Computed values

At the r²SCAN level, a B₄Mo₃Ti₃(1 0 0) slab (Amm2) shows a surface formation energy of 3.50 J m-2.
At the r2SCAN+rVV10 level, the (103) surface of Y3SiTe2 (Immm) shows a surface formation energy of 0.77 J m-2.
According to r²SCAN, a cubic quadruple perovskite Mn₇O₁₂Sr(3 2 1) slab has a surface formation energy of 1.33 J m-2.
At the r²SCAN level, a GaHf₄Ni(1 0 0) slab (P4/mcc) shows a surface formation energy of 2.05 J m-2.
According to r²SCAN, a B1 NY(1 0 0) slab has a surface formation energy of 1.13 J m-2.
According to r²SCAN, a BCo₂(2 1 1) slab (I4/mcm) has a surface formation energy of 2.61 J m-2.
At the r²SCAN level, an Al₂BeS₄(1 1 4) slab (I4̄2m) shows a surface formation energy of 0.70 J m-2.
According to r2SCAN+U, the (210) surface of Ba2NiUO6 (Fm-3m) has a surface formation energy of 1.01 J m-2.
At the r²SCAN level, a BaMgO₈Si₂Sr₂(0001) slab (P3̄m1) shows a surface formation energy of 1.10 J m-2.
At the r²SCAN level, an AlMn₅(1 3 0) slab (Cmmm) shows a surface formation energy of 1.91 J m-2.
According to r2SCAN+rVV10, a C₁₄H₁₂N₄S₂F₂(1 1̄ 0) slab (P1̄) has a surface formation energy of 0.16 J m-2.
At the r²SCAN level, a stannite BeCu₂Se₄Sn(0 0 1) slab shows a surface formation energy of 0.39 J m-2.
According to r²SCAN, an AgI₂Li(112̄0) slab (P3m1) has a surface formation energy of 0.12 J m-2.
According to r²SCAN, an Al₃TaZr₄(1 1 1) slab (I4/mcm) has a surface formation energy of 1.98 J m-2.
According to r²SCAN, an In₉Ni₂Rb(101̄1) slab (P6/mmm) (spin polarization neglected) has a surface formation energy of 0.57 J m-2.
At the r²SCAN level, a Ca₃Na₆O₁₂U₂(0 0 1) slab (C2) (remark: may be polar) shows a surface formation energy of 0.87 J m-2.